First-principles data

## amorphous InGaZnO4 cooled from the melt at 3 K/ps, O atom (bonded to 2 Ga and 2 Zn; 3.24 Å from the defect) at an O vacancy (charge 0; the missing O was bonded to 2 Ga and 1 Zn; nearest metals Zn at 1.4 Å, Ga at 1.6 Å, Ga at 2.6 Å, Ga at 3.2 Å and Zn at 3.5 Å)
r²SCAN results
remark: not checked against measurements; a learned potential made the glass; with the core hole its sign may differ
initial-state O 1s core-level binding energy shift relative to the O average in the defect-free film: 0.49 eV
O 1s BE shift (initial state only, same atom, defective minus pristine): -0.44 eV